{"formula": "ordered Hf0.5Ti1.5TaN3", "sg": "P-6m2", "xc": "r2SCAN", "remark": "doubtful", "resistivity from phonons at 300 K (along c) [μΩ cm]": 39.84}